First-principles data

At the PBEsol level, Ca2Cl3N3Sr3Zn (space group Cm) shows a mean distance from Ca to its 3 nearest neighbours of 2.510 Å and a mean distance from Zn to its 3 nearest neighbours of 2.098 Å.